{"compound": "β-silicon nitride", "system": "substitutional aluminum on the silicon site adjacent to a nitrogen vacancy, Cs-symmetric defect, net charge -1", "method": "r2SCAN", "average Al–N bond length over 3 bonds to the defect Al [Å]": 1.882, "net μ_spin [μ_B]": 1}